r2SCAN meta-GGA gives Fe₁₃Ga₃ (space group No. 38) a net spin moment of 2.11 μ_B/atom. r2SCAN meta-GGA gives Y₃InAs₄ (space group No. 221) a net spin moment of 0.00 μ_B/atom. r2SCAN meta-GGA gives Fe4CoGa2 (space group R-3m) a net spin moment of 1.63 μ_B/atom. r2SCAN meta-GGA gives Bi₂O₂Te (space group No. 38) a net spin moment of 0.00 μ_B/atom. r2SCAN meta-GGA predicts that Au₂TlSb (space group No. 26) has a net spin moment of 0.00 μ_B/atom. HSE06 hybrid DFT predicts that FeB₂O₄ (space group No. 82) has a net spin moment of 0.00 μ_B/atom. r2SCAN meta-GGA gives Li₅Ag(PO₄)₂ (space group No. 6) a net spin moment of 0.00 μ_B/atom. r²SCAN+rVV10 gives Tl₂HgS₂ (space group No. 139) a net spin moment of 0.00 μ_B/atom.